Simulation summary

Task: estimate the r2SCAN+rVV10 result for a substrate-free HfO2 film 6 cation layers thick, cut parallel to the (100) plane of the antipolar Pbca crystal (clean surfaces, biaxial strain ε = -1.5%, indices of the 10.0 × 5.2 × 5.0 Å bulk cell) (remark: not checked against measurements).
Answer: mean M–(μ_2-O) bond distance on the face with the lower vacuum energy level 1.98 angstrom, Bader charge averaged over O sites bound to 2 cations on the face of lower vacuum level -1.24 e, mean M–(μ_4-O) bond distance on the face with the lower vacuum energy level 2.19 angstrom and Bader charge averaged over O sites bound to 4 cations on the face of lower vacuum level -1.36 e